Computed values

With DFT (r2SCAN), we obtain for Al at the Σ5 (001) twist grain boundary in fcc Cu (one solute atom per 0.64 nm²) (remark: not checked against measurements) a solute segregation energy at the fracture surface, lowest-energy site of both surfaces, relative to a substitutional site in bulk Cu (negative means attraction to the surface) of -0.08 eV.